Simulation summary

With PBE+U, we obtain for Eu1 O4 Y2 [Fd3̄m, no. 227] a volume of 16.9 Å³ per atom.
With PET-OMat-S+D3(BJ) (machine-learned potential), we obtain for beta-silicon nitride [P6₃/m, no. 176] (starting from the P63/m structure) an energy relative to the P31c structure of 1.03 meV/atom.
With PET-OMAD-S (machine-learned potential), we obtain for ordered Si₀.₅Ge₀.₅ [P3m1, no. 156] (-0.5% uniaxial strain parallel to [11̄00]) a volume of 21.2 Å³ per atom.
With DFT-LDA, we obtain for B1 In1 N2 [P4̄m2, no. 115] (remark: without LO-TO splitting) a highest zone-center phonon of 897 cm⁻¹.
Calculations on Ca2 F6 Pb1 [P3̄m1, no. 164] with DFT (PBEsol) yield a bulk modulus of 81 GPa.
Calculations on a two-dimensional crystal of Mo1 Nb1 S4 (+0.75% in-plane uniaxial strain perpendicular to the shortest lattice vector) with PW91 yield a density of states within about 0.2 eV of the Fermi level of 0.481 states/eV per atom.
With DFT (PBE), we obtain for a two-dimensional crystal of O2 Pb1 Zn1 (remark: without LO-TO splitting) a highest zone-center phonon of 485 cm⁻¹.
Calculations on ordered Ga₀.₅Al₀.₅N [P3m1, no. 156] with DFT-LDA yield a lowest optical phonon at the zone centre (negative if imaginary) of 184.3 cm⁻¹.
With DFT (PBE), we obtain for Al1 Fe1 La2 O6 [P4/mmm, no. 123] (at a pressure of 20 GPa) a volume of 10.3 Å³ per atom.
Calculations on Ag2 In1 Se4 Y1 [I4̄, no. 82] with r2SCAN meta-GGA yield an electron effective mass of 0.24 electron masses.
Calculations on Li3 Ni2 O6 Sb1 [C2/m, no. 12] (C2/m ordering, 56% unlike pairs) with DFT (PBEsol) yield a magnetic moment of 0.33 μB per atom.
With DFT (PBEsol), we obtain for Ca1 Mg4 Y1 [P6̄m2, no. 187] (-1.6% isotropic strain within the (0001) plane) a lattice constant a of 5.997 Å, a lattice constant c of 9.911 Å, a density of 2.434 g/cm³, a mean distance to the nearest neighbour of 3.144 Å, a shortest distance from Y to its first shell of neighbours of 3.493 Å and a longest distance from Y to its first shell of neighbours of 3.691 Å.